conversion of AlI* + H* to Al* + HI* over the molybdenum (321) surface | optB88-vdW//rev-vdW-DF2 (remark: the same calculation in rev-vdW-DF2 missed its lab check; no saddle, and the path may rise further; the top lies below the separated reactants or products) | proposed-path barrier height with the reactants adsorbed far apart as the zero of energy: 1.87 eV
elementary step RhCl(CO)2* + H* ⟶ Rh(CO)2* + HCl* on H-precovered Rh(111) at 11.9 H per nm², in-plane cell area 1.01 nm² | optB88-vdW//rev-vdW-DF2 (remark: the same calculation in rev-vdW-DF2 missed its lab check on clean surfaces' barriers; no saddle was found on the path) | proposed-path barrier height with the reactants adsorbed far apart as the zero of energy: 1.28 eV
*Al(CH3CH(CH2)CH3)3 + *ScI3 → *Al(CH3CH(CH2)CH3)3I + *ScI2 step over the Al–Sc-terminated Al3Sc (111) facet | rev-vdW-DF2 (remark: this method missed its lab check; no saddle, and the path may rise further; the top lies below the separated reactants or products) | proposed-path barrier height with the reactants adsorbed far apart as the zero of energy: 0.88 eV